Calculated properties

Calculations on triclinic Y11OsF36 [P1] with r2SCAN yield a bulk modulus of 133 GPa.

With PBEsol, we obtain for tetragonal TaNi9Sb2 [P4/mmm] a bulk modulus of 205 GPa.

With r2SCAN, we obtain for tetragonal In2GeSe [I-42d] a bulk modulus of 48 GPa.

With r2SCAN, we obtain for U2Re [C2/m] a bulk modulus of 185 GPa.

With r2SCAN, we obtain for orthorhombic NiPdPtGe [Fmmm] a bulk modulus of 198 GPa.

Calculations on monoclinic Zn5Al2S8 [C2] with r2SCAN yield a bulk modulus of 64 GPa.

With r²SCAN+U, we obtain for double perovskite Ba2NiMoO6 [Fm-3m] a bulk modulus of 144 GPa.

With r²SCAN+rVV10, we obtain for monoclinic AgPt2Se4 [P2/m] a bulk modulus of 81 GPa.

Calculations on monoclinic Ag16HfSn7Te16Se8 [Pm] with r²SCAN+rVV10 yield a bulk modulus of 45 GPa.

Calculations on monoclinic La2Mo3O12 (lanthanum(III) molybdate) [C2/c] with r²SCAN+U yield a bulk modulus of 59 GPa.

Calculations on tetragonal TbMgSb [P4/nmm] with r²SCAN+rVV10 yield a bulk modulus of 49 GPa.

With r²SCAN+U+rVV10, we obtain for cubic Cu2CoO4 [Fd-3m] a bulk modulus of 190 GPa.

With r²SCAN+rVV10, we obtain for hexagonal Th5Ge3 [P63/mcm] a bulk modulus of 86 GPa.

With r²SCAN+U, we obtain for monoclinic Ca4Fe3CrO10 [P21/c] a bulk modulus of 141 GPa.

With r²SCAN+rVV10, we obtain for monoclinic LiZnGaSe3 [Cm] a bulk modulus of 48 GPa.

Calculations on orthorhombic Y2NiGaSn5 [Amm2] with PBEsol yield a bulk modulus of 75 GPa.